DFT results

According to r²SCAN, BaRh4Si4 (space group I4/m) has a resistivity × MFP, worst axis of 29.4 ×10⁻¹⁶ Ω m².
At the r²SCAN level, Pd₈NbTi₂ (space group C2/m) shows an ε2 at 3 eV excluding the intraband (Drude) term of 29 and an ε2 at 5 eV excluding the intraband (Drude) term of 7.5.
According to r²SCAN, Pd₂MgThGe₂ (space group P3̄m1) has a plasma frequency ωp of 4.76 eV, a root mean square (RMS) electron velocity on the Fermi surface of 5.64 ×10⁵ m/s, a ρλ of 13.3 ×10⁻¹⁶ Ω m², a smallest principal plasma frequency of 4.75 eV, a maximum plasma energy ħω_p of 4.76 eV and a best-axis ρλ of 13.3 ×10⁻¹⁶ Ω m².
According to r²SCAN, Ag₃Mg (space group I4/mmm) has an ε2 at 0.5 eV excluding the intraband (Drude) term of 40, an ε2 at 0.75 eV excluding the intraband (Drude) term of 14, an ε2 at 1 eV excluding the intraband (Drude) term of 5.2, an ε2 at 1.25 eV excluding the intraband (Drude) term of 2.7, an ε2 at 1.5 eV excluding the intraband (Drude) term of 1.6 and an ε2 at 2 eV excluding the intraband (Drude) term of 0.74.
At the r²SCAN level, Cu₂IrNi₆ (space group C2/m) shows a heat of formation of 0.11 eV/atom.
According to r²SCAN, Y2AuGe (space group Amm2) has an absorption cross section per unit volume of a small sphere in water from 400 to 700 nm of 19 μm²/μm³ and an absorption cross section per unit volume of a small sphere in water from 700 to 1350 nm of 6.0 μm²/μm³.
At the r²SCAN+rVV10 shifted to the HSE06 gap level, Ca₄AsBr₅ (space group C2/m) shows a 589 nm index of refraction with vibration direction nearly normal to (001) of 2.05, a refractive index at 589 nm in a direction 7° from the a axis of 2.07 and a b-axis refractive index at 589 nm of 2.12.
At the r²SCAN level, InPd₄Ca₅ (space group P4/mmm) shows a bare intraband plasma frequency ħω_p of 4.93 eV, a smallest eigenvalue of the unscreened plasma frequency tensor of 4.79 eV, a first (lowest) plasmon energy of 9.79 eV, a plasmonic quality factor −ε1/ε2 at 633 nm of 1.3, a solar absorptivity of the opaque material of 30 % and a visible transmittance T_vis at a film thickness of 10 nm of 47 %.
At the r²SCAN level, HfZr4Fe5 (space group P4/mmm) shows a n(Hf 5d) per atom summed over filled states of 3.1, an occupied Hf 5d band centre relative to EF of -2.19 eV, a n(Zr 4d) per atom summed over filled states of 3.2, an occupied Zr 4d band centre relative to EF of -2.11 eV, a n(Fe 3d) per atom summed over filled states of 6.9 and an occupied Fe 3d band centre relative to EF of -1.53 eV.
At the r²SCAN+U level, CoY₂F₈ (space group C2/m) shows an elastic stiffness C46 of 14.5 GPa.
According to r²SCAN+rVV10, CrSeCl (space group P3m1) has an in-plane (ab) electron effective mass of 1.1 m_0 and a conduction-band effective mass along c of 1.5 m_0.
According to r²SCAN, Ga₃Rh₄MgY₂ (space group P4̄m2) has a density of electronic states at εF of 0.45 per eV per atom.